| Crystal | Space group | Case | observed | Method | Remark | Surface formation energy [J m-2] |
|---|---|---|---|---|---|---|
| Al₃Zn | Pm-3m | (111) surface plane, 9.3 Å film | - | DFT-PBEsol | doubtful: it includes the strain energy of another functional's geometry | 0.92 |
| ordered Mg₀.₅Zn₀.₅O | Cmmm | (010) surface plane, 15.4 Å film | - | DFT-PBE | doubtful: it includes the strain energy of another functional's geometry | 3.14 |
| L12 Pt₃Sc | - | (111) surface plane, 9.2 Å film | - | CHGNet 0.3.0 (machine-learned potential) | - | 0.95 |
| chalcopyrite copper indium ditelluride | - | (110) surface plane, 8.9 Å film | - | DFT-PBEsol | doubtful: it includes the strain energy of another functional's geometry | 0.43 |
| Al₂InO₆Sc | P2₁/c | (010) surface plane, 7.7 Å film | - | DFT-PBEsol | - | 1.21 |
| Al₃CoTi₂ | P4mm | (110) surface plane, 6.1 Å film | - | MACE-MPA-0 (machine-learned potential) | - | 1.53 |
| copper | - | (110) surface plane, 7.5 Å film | Cu (Fm-3m): mean surface energy 1.67 J/m² (near melting point) | EAM (force field) | - | 1.47 |
| CaF2-type cobalt disilicide | - | (110) surface plane, 3.8 Å film | - | rev-vdW-DF2 | doubtful: it includes the strain energy of another functional's geometry | 1.84 |
| C₃Ta₂Zr | P-3m1 | (10-10) surface plane, 5.5 Å film | - | optB88-vdW | doubtful: it includes the strain energy of another functional's geometry | 3.96 |
| Si₂TaTi | R-3m | (11-20) surface plane, 5.4 Å film | - | optB86b-vdW | doubtful: it includes the strain energy of another functional's geometry | 2.16 |
| ferroelectric sodium nitrite | - | (100) surface plane, 7.1 Å film | - | LAK | doubtful: it includes the strain energy of another functional's geometry | 0.31 |
| C₃Ta₂V | P-3m1 | (10-10) surface plane, 8.1 Å film | - | DFT-PBE | - | 3.19 |
| Na₂PS₃ | C2/m | (110) surface plane, 11.1 Å film | - | PET-MAD-S 1.6 (machine-learned potential) | - | 0.21 |
| SeSn₃Te₂ | P-3m1 | (10-10) surface plane, 11.4 Å film | - | MACE-MPA-0 (machine-learned potential) | - | 0.24 |
| FNiV | R3m | (11-20) surface plane, 5.2 Å film | - | DFT (LDA) | doubtful: it includes the strain energy of another functional's geometry | 1.57 |
| HfTiC2 | P4/mmm | (110) surface, 11.2 Å film | - | WC | doubtful: it includes the strain energy of another functional's geometry | 1.81 |